Calculations on the band of the antisymmetric Si-O stretch of O bonded to two Si (one mode per cell) at the reacting site after the step O-SiMe3* + SiH2(NEt2)2 → O-SiH2(NEt2)* + SiMe3(NEt2) (earlier: SiMe3(NMe2) binds at O-H and loses NMe2 as HNMe2) on α-cristobalite SiO2(101) with 4.9 single silanols per nm² (1.6 nm² cell) with rev-vdW-DF2 (remark: such values missed their lab check in r2SCAN+rVV10; the product may have lower forms) yield a band position (harmonic approximation) of 1111 cm-1.

With rev-vdW-DF2, we obtain for the band of the Si-N stretch of NH2 bonded to Si (3 modes per cell) at the reacting site before the step N-H* + Si(nPr)(OMe)3 → N-Si(nPr)(OMe)2* + MeOH on β-Si3N4(0001) with 6.0 NH2/nm² and 6.0 NH/nm² (1.5 nm² cell) (remark: such values missed their lab check in r2SCAN+rVV10) a harmonic vibrational frequency (intensity-weighted average) of 810 cm-1.